{"compound": "lead dioxide (PbO2)", "space_group": "Pnma", "system": "(100) surface, 4.1 Å film", "method": "HSE06", "remark": "doubtful: this k-mesh is coarse for a metal", "E_vac − E_CBM [eV]": 6.9}
{"compound": "In2AlAs3", "space_group": "C2", "system": "(100) surface, 6.3 Å film", "method": "HSE12", "E_vac − E_CBM [eV]": 4.5}
{"compound": "(010) Sr2HfTe4 surface", "space_group": "Pbam", "system": "19.7 Å film", "method": "HSE06", "E_vac − E_CBM [eV]": 3.4}
{"compound": "MgBeSe2", "space_group": "Cm", "system": "(010) surface, 7.7 Å film", "method": "r2SCAN", "E_vac − E_CBM [eV]": 2.8}
{"compound": "lanthanum vanadate (LaVO4)", "space_group": "I41/a", "system": "(001) surface, 8.9 Å film", "method": "WC", "E_vac − E_CBM [eV]": 3.6}
{"compound": "(100) YAsO surface", "space_group": "Imm2", "system": "3.9 Å film", "method": "SG4", "E_vac − E_CBM [eV]": 3.5}
{"compound": "lithium oxide (Li2O)", "space_group": "P42/mnm", "system": "(001) surface, 4.6 Å film", "method": "HISS", "E_vac − E_CBM [eV]": 1.6}
{"compound": "(100) Na5HCl4 surface", "space_group": "I4/mmm", "system": "5.9 Å film", "method": "PBEsol", "E_vac − E_CBM [eV]": 1.8}
{"compound": "(100) Zr2TiO6 surface", "space_group": "P42/mnm", "system": "9.5 Å film", "method": "r2SCAN", "E_vac − E_CBM [eV]": 4.4}
{"compound": "(11-20) KLi2AsBr6 surface", "space_group": "R-3", "system": "13.4 Å film", "method": "PBEsol+D3", "E_vac − E_CBM [eV]": 4.0}
{"compound": "(10-11) MgZn2N2 surface", "space_group": "P-3m1", "system": "5.1 Å film", "method": "HSE06", "E_vac − E_CBM [eV]": 3.0}
{"compound": "ZnO", "space_group": "Pnma", "system": "(001) surface, 5.2 Å film", "method": "r2SCAN", "E_vac − E_CBM [eV]": 3.6, "measured": "ZnO (P63mc): electron affinity = 4.35 eV (approximate)"}
{"compound": "BiAsSe3", "system": "sheet", "method": "SCAN+rVV10", "remark": "doubtful", "E_vac − E_CBM [eV]": 5.0}
{"compound": "H3CdSI3", "space_group": "P1", "system": "sheet, 4 layers", "method": "HISS", "remark": "doubtful", "E_vac − E_CBM [eV]": 2.9}
{"compound": "potassium trichloride (KCl3)", "space_group": "P-1", "system": "(001) surface, 7.6 Å film", "method": "r2SCAN", "E_vac − E_CBM [eV]": 4.3}
{"compound": "CoI3", "space_group": "R-3", "system": "sheet, 2 layers", "method": "HSE06", "E_vac − E_CBM [eV]": 4.3}